First-principles data

- CrMo2Co6Zn3 (Cmmm, no. 65), fixed CrMo2Ir6Zn3 cell: r2SCAN meta-GGA lowest zone-center optical phonon frequency (negative if imaginary) 89.70 cm-1
- NiCoO2 (R-3m, no. 166), +2.4% (0001) biaxial strain: rigid-ion Morse (force field) lowest zone-center optical phonon frequency (negative if imaginary) -154.7 cm-1
- ScAg5 (P-62m, no. 189): DFT (PBEsol) lowest zone-center optical phonon frequency (negative if imaginary) 74.21 cm-1, ab-plane electron-phonon resistivity at 300 K 18.61 μΩ cm, phonon contribution to the c-axis resistivity at 300 K 10.90 μΩ cm, electron-phonon mass enhancement parameter λ 0.318, mean free path of electrons at 300 K 9.730 nm
- ZnTiO3 (Cmc21, no. 36), uniaxial strain ∥ [010]: +1.5%: DFT (PBEsol) lowest zone-center optical phonon frequency (negative if imaginary) 31.50 cm-1, mean high-frequency relative permittivity 6.088, long-wavelength refractive index n∞ averaged over polarisation directions 2.467
- delafossite ScCuO2 (R-3m, no. 166), -2.4% uniaxial deformation along [1-100], cell otherwise fixed: DFT (PBEsol) lowest zone-center optical phonon frequency (negative if imaginary) 132.1 cm-1, mean high-frequency relative permittivity 6.201, long-wavelength refractive index n∞ averaged over polarisation directions 2.490
- ordered Ga0.4Al0.6P (I-4m2, no. 119), fixed Ga2Al3As5 cell: PET-MAD-S 1.6 (machine-learned potential) lowest zone-center optical phonon frequency (negative if imaginary) 78.12 cm-1
- Ag5Li (Pmmm, no. 47), fixed Ag5Cu cell: r2SCAN meta-GGA lowest zone-center optical phonon frequency (negative if imaginary) 43.95 cm-1
- TiHfO4 (I41/a), on the lattice of TiGeO4: r2SCAN meta-GGA lowest zone-center optical phonon frequency (negative if imaginary) 65.41 cm-1